First-principles data

PBEsol run on InGaNAs (space group R3m), -3% biaxial strain in the (0001) plane finished: lowest ω_opt(Γ) (< 0 if imaginary) = 26.92 1/cm